Simulation summary

Q: What does PET-OMat-S (machine-learned potential) give for Bi3Al2Ga in Pmn2_1?
A: The shear modulus (VRH average) is 20.69 GPa, the polycrystalline Young's modulus (Hill) is 52.32 GPa, the isotropic Poisson ratio (VRH) is 0.264, the polycrystalline longitudinal sound velocity is 3.237 km s⁻¹, the polycrystalline transverse sound velocity is 1.832 km s⁻¹ and the θD^el is 187.8 K.

Q: What does AM05 give for ordered Cd0.25Hg0.75S0.25Te0.75 in Amm2?
A: The shear modulus (VRH average) is 12.76 GPa, the polycrystalline Young's modulus (Hill) is 34.71 GPa, the isotropic Poisson ratio (VRH) is 0.360, the polycrystalline longitudinal sound velocity is 2.878 km s⁻¹, the polycrystalline transverse sound velocity is 1.345 km s⁻¹ and the θD^el is 140.2 K.

Q: What does DFT-r2SCAN give for wurtzite MgS (wurtzite input cell)?
A: The shear modulus (VRH average) is 21.16 GPa, the polycrystalline Young's modulus (Hill) is 56.89 GPa, the ΔE relative to P42/mnm is -28.61 meV per atom, the isotropic Poisson ratio (VRH) is 0.344 and the polycrystalline longitudinal sound velocity is 6.556 km s⁻¹.

Task: estimate the PET-MAD-S 1.6 (machine-learned potential) result for GaZn2BaGe in I-4m2.
Answer: shear modulus (VRH average) 9.02 GPa, polycrystalline Young's modulus (Hill) 25.59 GPa, elastic stiffness coefficient c11 85.05 GPa, elastic stiffness coefficient c12 27.65 GPa, elastic stiffness coefficient c13 40.81 GPa and elastic stiffness coefficient c33 88.38 GPa

Q: What does DFT-PBEsol give for AlGa5InP7 in R3m?
A: The shear modulus (VRH average) is 47.37 GPa, the polycrystalline Young's modulus (Hill) is 119.1 GPa, the elastic stiffness coefficient c11 is 152.6 GPa, the elastic stiffness coefficient c12 is 49.51 GPa and the elastic stiffness coefficient c13 is 41.04 GPa.

Task: estimate the DFT-PBEsol result for Ti3Te2Se in R32.
Answer: shear modulus (VRH average) 72.34 GPa, polycrystalline Young's modulus (Hill) 177.2 GPa, elastic stiffness coefficient c11 161.5 GPa, elastic stiffness coefficient c12 57.36 GPa, elastic stiffness coefficient c13 79.72 GPa and elastic stiffness coefficient c33 234.6 GPa

Q: What does PET-OMat-S (machine-learned potential) give for Mg4STe3 in Amm2?
A: The shear modulus (VRH average) is 12.90 GPa, the polycrystalline Young's modulus (Hill) is 34.69 GPa, the isotropic Poisson ratio (VRH) is 0.345, the polycrystalline longitudinal sound velocity is 4.005 km s⁻¹, the polycrystalline transverse sound velocity is 1.949 km s⁻¹ and the θD^el is 206.9 K.

Task: estimate the SevenNet-l3i5 (machine-learned potential) result for Li5YF8 in I-4m2.
Answer: shear modulus (VRH average) 30.15 GPa, polycrystalline Young's modulus (Hill) 78.73 GPa, elastic stiffness coefficient c11 118.0 GPa, elastic stiffness coefficient c12 36.53 GPa, elastic stiffness coefficient c13 41.71 GPa and elastic stiffness coefficient c33 133.0 GPa

Task: estimate the PET-MAD-S 1.6 (machine-learned potential) result for Sc2GeSe4 in Fd-3m.
Answer: shear modulus (VRH average) 12.47 GPa, polycrystalline Young's modulus (Hill) 34.68 GPa, elastic stiffness coefficient c11 73.99 GPa, elastic stiffness coefficient c12 42.25 GPa, elastic stiffness coefficient c44 10.61 GPa and isotropic Poisson ratio (VRH) 0.391

Q: What does DFT-PBEsol give for InN in F-43m?
A: The shear modulus (VRH average) is 52.69 GPa, the polycrystalline Young's modulus (Hill) is 139.9 GPa, the elastic stiffness coefficient c11 is 172.4 GPa, the elastic stiffness coefficient c12 is 116.4 GPa, the elastic stiffness coefficient c44 is 80.33 GPa and the highest Γ-point phonon frequency of the simulation cell is 560.5 cm⁻¹.

Task: estimate the SevenNet-0 (machine-learned potential) result for VCdCu2S2Se2 in Fmm2.
Answer: shear modulus (VRH average) 16.42 GPa, polycrystalline Young's modulus (Hill) 45.05 GPa, isotropic Poisson ratio (VRH) 0.372, polycrystalline longitudinal sound velocity 4.046 km s⁻¹, polycrystalline transverse sound velocity 1.826 km s⁻¹ and θD^el 220.1 K

Task: estimate the SevenNet-0 (machine-learned potential) result for Nb8V in I4/mmm.
Answer: shear modulus (VRH average) 12.56 GPa, polycrystalline Young's modulus (Hill) 36.80 GPa, elastic stiffness coefficient c11 208.0 GPa, elastic stiffness coefficient c12 155.1 GPa, elastic stiffness coefficient c13 158.6 GPa and elastic stiffness coefficient c33 217.5 GPa

Q: What does PET-OMAD-S (machine-learned potential) give for ordered Si0.5Ge0.5 in I2_12_12_1?
A: The shear modulus (VRH average) is 45.17 GPa, the polycrystalline Young's modulus (Hill) is 113.2 GPa, the isotropic Poisson ratio (VRH) is 0.253, the calculated Vickers hardness (empirical relation) is 6.821 GPa, the polycrystalline longitudinal sound velocity is 5.891 km s⁻¹ and the polycrystalline transverse sound velocity is 3.387 km s⁻¹.

Q: What does PET-MAD-S 1.6 (machine-learned potential) give for MgZn2S2Te in Imm2?
A: The shear modulus (VRH average) is 25.37 GPa, the polycrystalline Young's modulus (Hill) is 66.41 GPa, the isotropic Poisson ratio (VRH) is 0.309, the polycrystalline longitudinal sound velocity is 4.743 km s⁻¹, the polycrystalline transverse sound velocity is 2.494 km s⁻¹ and the θD^el is 289.7 K.

Measurements on SnTe (Fm-3m) find a shear modulus of 19.7 GPa (ultrasonic pulse echo), a Young's modulus of 51.2 GPa (ultrasonic pulse echo), a C11 of 109.3 GPa (cubic, 293 K), a C12 of 7.5 GPa (298 K), a C44 of 11.33 GPa (rock salt, 300 K) and a Poisson's ratio of 0.3 (ultrasonic pulse echo).
Q: What does DFT-PBEsol give for rock-salt SnTe?
A: The shear modulus (VRH average) is 30.92 GPa, the polycrystalline Young's modulus (Hill) is 76.21 GPa, the elastic stiffness coefficient c11 is 137.2 GPa, the elastic stiffness coefficient c12 is 2.61 GPa, the elastic stiffness coefficient c44 is 17.26 GPa and the isotropic Poisson ratio (VRH) is 0.232.

Task: estimate the DFT-PBEsol result for InZnAgS3 in Cm.
Answer: shear modulus (VRH average) 20.95 GPa, polycrystalline Young's modulus (Hill) 56.95 GPa, isotropic Poisson ratio (VRH) 0.359, polycrystalline longitudinal sound velocity 4.461 km s⁻¹ and polycrystalline transverse sound velocity 2.091 km s⁻¹

Q: What does SevenNet-0 (machine-learned potential) give for YSc3Ge4 in Cm?
A: The shear modulus (VRH average) is 22.50 GPa, the polycrystalline Young's modulus (Hill) is 62.17 GPa, the highest Γ-point phonon frequency of the simulation cell is 217.9 cm⁻¹, the formation energy referenced to the Cmcm phases of ScGe and YGe is 12.78 meV per atom, the isotropic Poisson ratio (VRH) is 0.381 and the polycrystalline longitudinal sound velocity is 4.727 km s⁻¹.

Q: What does SevenNet-l3i5 (machine-learned potential) give for Cu4NiIr in P4/mmm?
A: The shear modulus (VRH average) is 53.57 GPa, the polycrystalline Young's modulus (Hill) is 146.1 GPa, the elastic stiffness coefficient c11 is 296.3 GPa, the elastic stiffness coefficient c12 is 115.1 GPa, the elastic stiffness coefficient c13 is 160.7 GPa and the elastic stiffness coefficient c33 is 179.5 GPa.

Task: estimate the PET-OMat-S (machine-learned potential) result for Al3Co in P6_3/mmc.
Answer: shear modulus (VRH average) 54.30 GPa, polycrystalline Young's modulus (Hill) 142.2 GPa, elastic stiffness coefficient c11 207.7 GPa, elastic stiffness coefficient c12 134.0 GPa, elastic stiffness coefficient c13 48.86 GPa and elastic stiffness coefficient c33 242.1 GPa

Q: What does PET-OMat-S (machine-learned potential) give for NiIrWV in Pmmm?
A: The shear modulus (VRH average) is 115.1 GPa, the polycrystalline Young's modulus (Hill) is 300.7 GPa, the isotropic Poisson ratio (VRH) is 0.306, the polycrystalline longitudinal sound velocity is 5.269 km s⁻¹, the polycrystalline transverse sound velocity is 2.784 km s⁻¹ and the θD^el is 388.4 K.

Task: estimate the DFT-PBEsol result for TiSiO4 in F-43m.
Answer: shear modulus (VRH average) 25.66 GPa, polycrystalline Young's modulus (Hill) 71.69 GPa, elastic stiffness coefficient c11 138.6 GPa, elastic stiffness coefficient c12 104.6 GPa and elastic stiffness coefficient c44 33.86 GPa

Task: estimate the DFT-PBEsol result for Cs2PdF6 in Fm-3m.
Answer: shear modulus (VRH average) 7.13 GPa, polycrystalline Young's modulus (Hill) 18.81 GPa, elastic stiffness coefficient c11 26.78 GPa, elastic stiffness coefficient c12 12.53 GPa and elastic stiffness coefficient c44 7.14 GPa

Task: estimate the DFT-r2SCAN result for CuCaAs in P6_3/mmc.
Answer: shear modulus (VRH average) 48.91 GPa, polycrystalline Young's modulus (Hill) 119.1 GPa, elastic stiffness coefficient c11 177.2 GPa, elastic stiffness coefficient c12 48.36 GPa, elastic stiffness coefficient c13 31.60 GPa and elastic stiffness coefficient c33 92.50 GPa

Q: What does PET-MAD-S 1.6+D3(BJ) (machine-learned potential) give for NaPbSb in P63mc?
A: The shear modulus (VRH average) is 15.38 GPa, the polycrystalline Young's modulus (Hill) is 38.37 GPa, the elastic stiffness coefficient c11 is 50.03 GPa, the elastic stiffness coefficient c12 is 17.29 GPa, the elastic stiffness coefficient c13 is 16.12 GPa and the elastic stiffness coefficient c33 is 33.57 GPa.